DFT results

rutile SnO2 [P42/mnm, #136], N_O defect by DFT (r2SCAN) (remark: this charge state isn't settled) -> m_loc(N), q = 0, PAW-sphere projection 0.61 μB